Mo2NbS3Se3 [P3m1], under uniaxial strain of +1% in the [1-100] direction, other dimensions fixed | LDA | DOS within ~0.2 eV of E_F 0.313 states/eV per atom
CoPtSi2 [Pmc21] | HISS | calculated E_gap 0.00 eV
CoF6Pt [P-31c] | HISS | calculated E_gap 4.29 eV
RbInI4O12 [C2], -0.5% biaxial strain in the (001) plane | r2SCAN | longest O–X distance (X = first-shell neighbor) 2.142 Å | ε_zz (z normal to the (001) plane) 0.341 %
tetragonal scheelite bismuth vanadium tetraoxide | WC | hole effective mass m_h* harmonically averaged over directions 1.187 m₀
C5Mo2Si2Ti [P3m1] | PET-OMAD-S (machine-learned potential) | E_form 0.13 eV per atom
AlFe2Nb [P4/mmm] | PET-OMat-S (machine-learned potential) | bulk elastic modulus 195 GPa
Fe5Mn2Pd3 [P2/m] | PBEsol (remark: doubtful) | DOS within ~0.2 eV of E_F 0.938 states/eV per atom | spin polarisation near the Fermi level -2.33 % | largest atomic spin magnetic moment 2.854 μB